DFT (r2SCAN) gives the 193Ir Mössbauer spectrum of LaIrGe2 [Immm] an isomer shift against Ir metal (Ir) of 0.09 mm/s. r2SCAN+rVV10 predicts that C20H24Cd2Cl4N2O4 [P-1] has an elastic constant (C44) of 5.2 GPa, an elastic constant (C55) of 5.2 GPa, an elastic constant (C66) of 7.9 GPa, an elastic constant (C14) of 1.4 GPa, an elastic constant (C15) of -1.9 GPa and an elastic constant (C16) of -0.2 GPa. r2SCAN+rVV10 gives C13H12O6 [P21] a mean Bader charge (C) of 0.41 e, a mean Bader charge (H) of 0.12 e and a mean Bader charge (O) of -1.14 e. DFT (r2SCAN) predicts that Sc2Ir3Al9 [Cmcm] has a formation energy of -0.90 eV/atom. DFT (r2SCAN) predicts that BaPdSn2Ge [I4mm] has an electrons per atom (filled shells, Ba 5p) of 6.0, a band centre from the Fermi level (filled shells, Ba 5p) of -13.75 eV, an electrons per atom (filled shells, Pd 4d) of 9.4, a band centre from the Fermi level (filled shells, Pd 4d) of -3.47 eV, an electrons per atom (filled shells, Sn 5s) of 1.6 and a band centre from the Fermi level (filled shells, Sn 5s) of -7.06 eV. hybrid DFT (HSE06) gives Cd4Al6O12S [I-43m] a calculated band gap of 4.36 eV. r2SCAN+rVV10 predicts that CuAl5Te8 [F-43m] has an electron density of states mass of 0.58 m_e, an effective density of conduction states at 300 K of 1.1e+19 per cm³, a distance to the next conduction band of 0.05 eV, a hole mass of 0.52 m_e, a hole density of states mass of 3.5 m_e and an effective density of valence states at 300 K of 1.6e+20 per cm³. DFT (r2SCAN) predicts that La6Co13Pb [I4/mcm] has a site moments (Pb) of -0.04 μB. DFT (r2SCAN) gives Cs2RuTe3O12 [R-3m] a mean spins with what they induce (Ru) of 2 μB. DFT (r2SCAN) predicts that Ag3Mg2(PO4)3 [C2/c] has a gap slope with pressure of 7.6 meV/GPa, a calculated gap slope with log volume of -0.87 eV, a calculated least direct gap slope with log volume of -0.89 eV, a log moment slope with log volume of -0.81 and a hydrostatic bulk modulus of 114 GPa. DFT (r2SCAN) gives SrY(BO3)2 [C2/c] a magnetisation of 0.092 T and a spin polarisation at Fermi level of -99 %. DFT (r2SCAN) gives orthorhombic MnP an interband ε2 (0.5 eV) of 47, an interband ε2 (0.75 eV) of 34, an interband ε2 (1 eV) of 29, an interband ε2 (1.25 eV) of 25, an interband ε2 (1.5 eV) of 21 and an interband ε2 (2 eV) of 20. DFT (r2SCAN) gives La2Ru2Ga2B [C2/m] (remark: metallic, and in good metals electrons carry most of the heat) a bulk over shear modulus of 2.96, a longitudinal sound speed of 3.88 km/s, a transverse sound speed of 1.87 km/s, a mean sound speed of 2.10 km/s, a Debye temperature of 231 K and a minimum lattice thermal conductivity of 0.58 W/(m K). DFT (r2SCAN) gives Y2ScAl3 [P4/mmm] (remark: metallic, and in good metals electrons carry most of the heat) a bulk over shear modulus of 1.67, a longitudinal sound speed of 5.72 km/s, a transverse sound speed of 3.30 km/s, a mean sound speed of 3.67 km/s, a Debye temperature of 390 K and a minimum lattice thermal conductivity of 0.87 W/(m K). DFT (r2SCAN) gives RuIrS4 [P21/c] an elastic constant (C11) of 386 GPa, an elastic constant (C12) of 78.7 GPa, an elastic constant (C13) of 79.5 GPa, an elastic constant (C22) of 381 GPa, an elastic constant (C23) of 75.7 GPa and an elastic constant (C33) of 377 GPa. r2SCAN+rVV10 predicts that Rb3Sc2PuSe6 [C2/m] has a net magnetic moment of 0.42 μB/atom. DFT (r2SCAN) gives Ba2HIO6 [Cm] a mean Bader charge (Ba) of 1.65 e, a mean Bader charge (H) of 0.59 e, a mean Bader charge (I) of 3.53 e and a mean Bader charge (O) of -1.24 e. DFT (r2SCAN) predicts that La2Ir3PtSi4 [P-4m2] has a unscreened plasma energy of free electrons of 3.92 eV, a least unscreened plasma energy over polarisations of 1.97 eV, a lowest plasmon of 16.34 eV, a plasmonic quality −ε1/ε2 at 633 nm of 0.34, a sunlight absorbed by an opaque piece of 44 % and a daylight through a 10 nm film of 38 %. DFT (r2SCAN) gives Sc6AgGa5 [Cmmm] an electrons per atom (filled shells, Ga 4p) of 2.5 and a band centre from the Fermi level (filled shells, Ga 4p) of -2.50 eV. DFT (r2SCAN) predicts that Sc2RhSi3 [P63/mmc] has a bulk modulus of 124 GPa. r2SCAN+rVV10 gives BaSrAs [P21/m] a resistivity times mean free path along worst axis of 322 ×10⁻¹⁶ Ω m² and a spin polarisation of current of 28 %. DFT (r2SCAN) gives Na2LiBiMg2O6 [C2/m] a formation energy of -2.04 eV/atom. DFT (r2SCAN) predicts that CuAu6Ge [I4/mmm] has a colour CIELAB (L*) of 84, a colour CIELAB (a*) of 0.00, a colour CIELAB (b*) of 8 and a colour CIELAB (C*) of 8. r2SCAN+rVV10 gives UIrS4 [P2/m] an electron mass (along b) of 3.9 m_e. r2SCAN+rVV10 predicts that As2O3 [C2] has a hole mass (along b) of 0.85 m_e, a hole mass (along [10−1]) of 1.1 m_e and a hole mass (at 21° from the normal to the ab plane) of 4.9 m_e. r2SCAN shifted to the HSE06 gap predicts that Zn2Si2As3P [C2] has a refractive index at 589 nm (along b) of 3.57, a refractive index at 589 nm (at 7° from c) of 3.58 and a refractive index at 589 nm (nearly perpendicular to the bc plane) of 3.63. r2SCAN+rVV10 predicts that CsZnCrTe3 [P21/m] has an electrons per atom (filled shells, Cs 5p) of 6.0, a band centre from the valence band top (filled shells, Cs 5p) of -9.23 eV, an electrons per atom (filled shells, Zn 3d) of 10, a band centre from the valence band top (filled shells, Zn 3d) of -7.54 eV, an electrons per atom (filled shells, Cr 3d) of 4.8 and a band centre from the valence band top (filled shells, Cr 3d) of -2.13 eV. DFT (r2SCAN) gives Ru2TaGe [I4/mmm] a reflectance (450 nm) of 53 %, a reflectance (550 nm) of 50 %, a reflectance (633 nm) of 47 % and a reflectance (650 nm) of 47 %. DFT (r2SCAN) gives Na4UO5 [I4/m] a bulk modulus of 58 GPa. DFT (r2SCAN) predicts that AgRuF6 [P-31c] has a net magnetic moment of 0.00 μB/atom. r2SCAN+rVV10 predicts that orthorhombic antiperovskite Sr3SiO has a mean Bader charge (Sr) of 1.34 e, a mean Bader charge (Si) of -2.47 e and a mean Bader charge (O) of -1.55 e. hybrid DFT (HSE06) predicts that AuAsF6 [F-43m] has a calculated band gap of 3.09 eV.